First-principles data

When unstrained Ni2MnSb (Fm-3m) is measured, the saturation moment per atom is 0.825 μB.
Q: What does GGA-PBEsol give for Ni2MnSb (Pm-3m, No. 221) (-1.2% biaxial strain in the (001) plane)?
A: The magnetization M is 1.1 μB/atom.

Task: estimate the LAK result for FePd5 (R32, No. 155).
Answer: magnetization M 0.8 μB/atom